Computed values

Q: What does PBEsol+DMFT give for a (10$\bar{1}$0) slab of Mn$_{2}$ZnC in P6$_{3}$/mmc, #194 (thickness t = 4.9 Å)?
A: The computed band gap is 0.00 eV.